| compound | symmetry | system | functional | result |
|---|---|---|---|---|
| LaY4 | R-3m | - | HSE06 | near-Fermi-level density of states (DOS, window half-width ≈ 0.4 eV) 1.313 states/eV per atom |
| NbMoW2 | Imm2 | - | HSE06 | near-Fermi-level density of states (DOS, window half-width ≈ 0.4 eV) 0.340 states/eV per atom; enthalpy of mixing ΔH_mix from the Immm end members NbMo₃ and NbW₃ 11.93 meV per atom |
| rhombohedral Ba₂NiP | R3m, no. 160 | Sr-on-Ba substitution (site 2 of 2), 1 in 14 | r²SCAN | near-Fermi-level density of states (DOS, window half-width ≈ 0.4 eV) 0.603 states/eV per atom |
| monoclinic GeBiTe₃ | P2₁/m, no. 11 | Si-on-Bi substitution, 25% Si | HSE06 | near-Fermi-level density of states (DOS, window half-width ≈ 0.4 eV) 0.391 states/eV per atom |
| orthorhombic Sc₅BiSe₄ | Immm, no. 71 | neutral Sc vacancy (site 2 of 3), 30-atom cell | HSE06 | near-Fermi-level density of states (DOS, window half-width ≈ 0.4 eV) 0.400 states/eV per atom |
| tetragonal HfPd₉Zn₂ | P4/mmm, no. 123 | - | HSE12s | near-Fermi-level density of states (DOS, window half-width ≈ 0.4 eV) 0.577 states/eV per atom |
| orthorhombic Au₄InSn₂Sb | Pmm2, no. 25 | - | PBEsol | near-Fermi-level density of states (DOS, window half-width ≈ 0.4 eV) 0.416 states/eV per atom; ω_max(Γ) of the simulation cell 134.3 cm-1 |
| W2Si | I4/mcm | neutral Si vacancy, 24-atom cell | r²SCAN | near-Fermi-level density of states (DOS, window half-width ≈ 0.4 eV) 0.569 states/eV per atom |